bare Mo(110), surface Mo atom (bonded to H and 10 Mo; level with the adsorbate-free surface's top heavy atom; one of 3 alike) beside adsorbed atomic H, coverage 0.89 per nm²; r²SCAN+rVV10; d(Mo–H) 2.03 Å; shortest Mo–Mo bond length 2.66 Å; Mo-Mo bond length (max) 3.14 Å